Simulation summary

- monoclinic Sr4Ni4Sn7Si [Cm]: r2SCAN enthalpy of formation -0.51 eV atom⁻¹